Simulation summary

With PET-OMat-S (machine-learned potential), we obtain for HfNbAl3C4 (space group P-6m2) (remark: without LO-TO splitting) a maximum zone-center phonon frequency (no LO-TO splitting) of 819 cm-1.
Measurements on SrRuO3 (orthorhombic perovskite, Pnma) find a density of 6518 kg/m³. With DFT (PBEsol), we obtain for tetragonal SRO (space group I4/mcm) a length of lattice vector a of 5.483 angstrom, a lattice parameter c of 7.912 angstrom, a ρ_calc of 6.610 g/cm^3 and a mean nearest-neighbour distance of 2.085 angstrom.
With DFT-LDA, we obtain for BaSrHf2S6 (space group P-6m2) (remark: doubtful: it includes the strain energy of another functional's geometry) a formation energy from the elements of -1.88 eV/atom.
Calculations on GeSi5N8 (space group Pm) (+1.5% uniaxial strain along [010]) with GFN1-xTB (tight binding) yield a calculated electronic band gap of 3.89 eV.
Calculations on SiGe (space group Amm2) (+1.2% biaxial strain in the (100) plane) with PET-MAD-S 1.6 (machine-learned potential) yield a lowest q = 0 optical phonon frequency ν_opt (minus sign if imaginary) of 79.61 cm-1.
With DFT (PBE), we obtain for PdCuPtSn (space group F-43m) (at 5 GPa) a mean atomic volume of 15.5 Å^3/atom.
Calculations on In2GaAlAs4 (space group Pm) (+2% biaxial strain in the (001) plane) with SevenNet-0 (machine-learned potential) yield a mean atomic volume of 27.2 Å^3/atom.
With WC, we obtain for AlH2F (space group P4/mmm) (on the lattice of GaH2F) a calculated electronic band gap of 1.51 eV.
With PBE+U, we obtain for RbCrSn3O8 (space group Cm) a total magnetic moment per atom of 0.23 μB per atom.
Calculations on Cd3SSeTe (space group P3m1) (-3% biaxial strain in the (11-20) plane, other dimensions held) with PET-OMAD-S (machine-learned potential) yield an E_strain of 19.18 meV/atom and a mean in-plane stress (negative in compression) of -3.775 GPa.
With GLLB-SC, we obtain for Mg4GeSiO8 (space group P3m1) (+1.6% uniaxial strain along [0001]) a harmonic average of the effective mass of holes over crystal directions of 7.197 m_0.
With DFT (PBEsol), we obtain for In2AlAs2Sb (space group Imm2) (-1% uniaxial strain along [001]) a length of lattice vector a of 4.320 angstrom, a lattice parameter b of 4.348 angstrom, a lattice parameter c of 18.11 angstrom, a ρ_calc of 5.157 g/cm^3, a mean nearest-neighbour distance of 2.598 angstrom and a distance from antimony to the closest atom in its first coordination shell of 2.648 angstrom.
With PET-MAD-S 1.6 (machine-learned potential), we obtain for Ge5SnN8 (space group I-4) (remark: without LO-TO splitting) a maximum zone-center phonon frequency (no LO-TO splitting) of 849 cm-1.
With HSE06@PBE, we obtain for In4GaAlN6 (space group P3m1) (+1% uniaxial strain along [11-20]) a calculated minimum direct band gap of 1.321 eV.
With vdW-DF-cx, we obtain for a 2D sheet of ordered Hf0.5Zr0.5Se5 (+1% biaxial strain in its plane) a calculated electronic band gap of 0.00 eV.
Calculations on Ti2GaP3 (space group P-6m2) with PET-OMat-S (machine-learned potential) (remark: without LO-TO splitting) yield a maximum zone-center phonon frequency (no LO-TO splitting) of 343 cm-1.
Calculations on CdHgZnTe3 (space group Imm2) (+3% biaxial strain in the (001) plane) with CHGNet 0.3.0 (machine-learned potential) yield a mean atomic volume of 34.3 Å^3/atom.
With DFT (PBEsol), we obtain for ZrNbN2 (space group P4/mmm) (-2.4% biaxial strain in the (110) plane) an average DOS within approximately ±0.2 eV of the Fermi level of 0.421 states/eV per atom and a mean carrier speed at the Fermi energy of 8.487 10⁵ m/s.
With r2SCAN meta-GGA, we obtain for β-Y2Si2O7 (space group C2/m) (-3% biaxial strain in the (100) plane, other dimensions held) a mean nearest-neighbour distance of 1.717 angstrom, a distance from oxygen to the closest atom in its first coordination shell of 1.600 angstrom and a maximum first-shell O–neighbour separation r_max of 1.632 angstrom.
Calculations on cubic SrF2 (space group Fm-3m) (+2% biaxial strain in the (110) plane, other dimensions held) with PBE+D3(BJ)+SOC yield an E_strain of 7.145 meV/atom and a mean in-plane stress (negative in compression) of 3.346 GPa.
With DFT (PBEsol), we obtain for Al3Sb2As (space group P3m1) a conduction-band effective mass of 0.10 m_0.
Calculations on GeSi2N4 (space group Pm) (-0.8% uniaxial strain along [001]) with GFN1-xTB (tight binding) yield a harmonic average of the effective mass of holes over crystal directions of 1.959 m_0, an E_strain of 0.459 meV/atom and a stress along the uniaxial loading direction (positive for tension) of -1.542 GPa.
With rigid-ion Morse (force field), we obtain for ordered Mg0.5Zn0.5O (space group Pm) (-1.5% biaxial strain in the (001) plane) an E_strain of 2.135 meV/atom and a mean in-plane stress (negative in compression) of -1.883 GPa.
With DFT (PBEsol), we obtain for InGaScAlO6 (space group Cm) (+1.2% biaxial strain in the (001) plane) a harmonic average of the effective mass of holes over crystal directions of 2.642 m_0, an E_strain of 2.891 meV/atom and a mean in-plane stress (negative in compression) of 3.521 GPa.
With r2SCAN meta-GGA, we obtain for PtNi2 (space group I4/mmm) a total magnetic moment per atom of 0.59 μB per atom.
Calculations on MnFe (space group P-6m2) with MACE-MPA-0 (machine-learned potential) (remark: without LO-TO splitting) yield a maximum zone-center phonon frequency (no LO-TO splitting) of 182 cm-1.
With DFT (PBE), we obtain for PrCuO2 (space group R-3m) (+2% uniaxial strain along [1-100]) an electron spin polarization in an energy window around EF of 100 %, a largest local spin magnetic moment μ_spin of 1.904 μB and a stress along the uniaxial loading direction (positive for tension) of 1.987 GPa.
With PET-OMat-S (machine-learned potential), we obtain for a 2D sheet of antimony an average in-plane Young's modulus of the sheet of 27.19 N/m.
With SCAN, we obtain for Pt3Li (space group Pm-3m) an average DOS within approximately ±0.2 eV of the Fermi level of 0.500 states/eV per atom.
Calculations on Sn3MgO4 (space group R3m) with DFT-LDA (remark: doubtful) yield a conduction-band effective mass of 0.81 m_0.
In the lab, CuO (C2/c) shows a density of 6.4 g/cm³ (293 to 298 K). With rev-vdW-DF2, we obtain for CuO (space group P4/nmm) a length of lattice vector a of 3.840 angstrom, a lattice parameter c of 3.208 angstrom, a ρ_calc of 5.587 g/cm^3, a mean nearest-neighbour distance of 1.946 angstrom and a d_min(Cu–any atom) of 1.946 angstrom.
With r2SCAN meta-GGA, we obtain for Hf2SnO6 (space group I4/mmm) (at 4 GPa) a length of lattice vector a of 3.554 angstrom, a lattice parameter c of 15.08 angstrom, a ρ_calc of 9.967 g/cm^3, a mean nearest-neighbour distance of 2.175 angstrom and an avg. NN distance at the Sn site (8 neighbors) of 2.182 angstrom.